First-principles data

hybrid DFT (HSE06) run on AuGa4Sb in R-3m, with the lattice vectors of AuSn4Sb finished: calculated band gap = 0.00 eV